Calculations on (Ga, W) co-doped rutile TiO2 with 2 Ga and 1 W on Ti sites in 8 formula units (lowest arrangement found, stress-free, space group C2, the ideal rutile cell's axes a ≤ b) with DFT (PBEsol) (remark: the same calculation in r2SCAN+rVV10 missed its lab check; functionals disagree on whether it's polar; the cell is polar, so this may be a frozen ferroelectric's response; undoped rutile TiO2 comes out much too soft) yield a wavenumber of the soft transverse optical phonon polarised along a of 60 1/cm, a soft-mode frequency along the b axis of 60 1/cm, a soft-mode frequency (E ∥ c) of 120 1/cm, a ratio of the soft-mode dielectric strength to the ionic permittivity along a of 0.57, a soft-mode dielectric strength normalised to the sum over all polar phonons (E ∥ b) of 0.57 and a fractional soft-mode contribution to ε_ion along c of 0.33.
Calculations on Y-substituted rutile TiO2 with interstitial hydrogen (8-f.u. supercell, 1 Y_Ti, 1 H_i) (lowest arrangement found, stress-free, space group P1, the ideal rutile cell's axes a ≤ b) with r2SCAN+rVV10 (remark: this method missed its lab check; the cell is polar, so this may be a frozen ferroelectric's response; undoped rutile TiO2 comes out much too soft) yield a wavenumber of the soft transverse optical phonon polarised along a of 181 1/cm, a soft-mode frequency along the b axis of 181 1/cm, a soft-mode frequency (E ∥ c) of 108 1/cm, a ratio of the soft-mode dielectric strength to the ionic permittivity along a of 0.57, a soft-mode dielectric strength normalised to the sum over all polar phonons (E ∥ b) of 0.54 and a fractional soft-mode contribution to ε_ion along c of 0.26.